First-principles data

formula; system; method; remark; In, Ga and H hyperfine-induced ESR width (SD of the full spectrum about its centre) [mT]; standard deviation σ of the entire In, Ga and H hyperfine pattern in ESR after removing the nucleus with the largest contribution [mT]; normalized participation ratio of the spin density (~170-atom cell)
amorphous form of InGaZnO₄; "interstitial H (charge 0; as H on metal; nearest metals Zn at 1.7 Å, Zn at 2.7 Å, Zn at 2.8 Å, Ga at 2.9 Å and Zn at 3.0 Å)"; r2SCAN; "not checked against measurements; a learned potential made the glass; this form is never the stable one in HSE06"; 18.7; 2.9; 0.031